Formula & Space group & System & Theory & Result \\
\hline
KHf2PbO6 & C2/c, No. 15 & on the lattice of KTi2PbO6 & mBEEF & density of states within about 0.4 eV of the Fermi level 0.180 states/eV per atom \\
VTi2Si3C6 & P3m1, No. 156 & at 6 GPa & PBEsol & density of states within about 0.4 eV of the Fermi level 0.296 states/eV per atom \\
Nb2VPt & P42/mmc & no spin & OFR2 & density of states within about 0.4 eV of the Fermi level 1.167 states/eV per atom; energy relative to the ferromagnetic start 47.87 meV per V atom \\
ZrTa6C7 & C2/m, No. 12 & +1% biaxial strain in the (001) plane & SCAN & density of states within about 0.4 eV of the Fermi level 0.289 states/eV per atom \\
ScIn2Se4 & Imma, No. 74 & - & PBEsol & density of states within about 0.4 eV of the Fermi level 0.401 states/eV per atom \\
In5AlP3Sb3 & Amm2 & on the lattice of In5AlAs3Sb3 & BEEF-vdW & density of states within about 0.4 eV of the Fermi level 0.429 states/eV per atom \\
Ti2SiMoC4 & P3m1 & -3% biaxial strain in the (0001) plane, other dimensions held & LDA & density of states within about 0.4 eV of the Fermi level 0.367 states/eV per atom \\
Cu3TeF8 & C222, No. 21 & - & MS1 & density of states within about 0.4 eV of the Fermi level 0.437 states/eV per atom; spin polarisation near the Fermi level -40.22 %; largest spin moment on one atom 0.313 μB \\
Hf3Fe2Ni & I4/mmm, No. 139 & I4/mmm order with 67% unlike pairs & WC & density of states within about 0.4 eV of the Fermi level 0.803 states/eV per atom \\
Hf3Ta2WN6 & P3m1, No. 156 & - & LDA & density of states within about 0.4 eV of the Fermi level 0.324 states/eV per atom \\
La6CuAuAl6Si4 & P-62m & - & r2SCAN & density of states within about 0.4 eV of the Fermi level 0.441 states/eV per atom \\
Sn8Ge3C5 & Pm & - & SG4 & density of states within about 0.4 eV of the Fermi level 0.293 states/eV per atom \\
Ba2FeNi3P8 & P-4m2, No. 115 & - & r2SCAN & density of states within about 0.4 eV of the Fermi level 0.450 states/eV per atom; spin polarisation near the Fermi level -16.50 %; largest spin moment on one atom 1.674 μB \\
copper aluminate (CuAl2O4) & Fd-3m, No. 227 & -1% uniaxial strain along [001] & MVS & density of states within about 0.4 eV of the Fermi level 0.412 states/eV per atom; spin polarisation near the Fermi level -99.58 %; largest spin moment on one atom 0.672 μB \\
Mn2Ir5Rh5 & Pmmm, No. 47 & - & PBEsol & density of states within about 0.4 eV of the Fermi level 1.033 states/eV per atom; spin polarisation near the Fermi level 22.44 %; largest spin moment on one atom 2.535 μB \\
Nb3GaC2 & P63/mmc, No. 194 & - & PBEsol & density of states within about 0.4 eV of the Fermi level 0.303 states/eV per atom; shear modulus (Hill average) 143.3 GPa; Young's modulus (Hill average) 353.5 GPa; elastic constant C11 414.9 GPa; elastic constant C12 116.8 GPa; elastic constant C13 143.4 GPa \\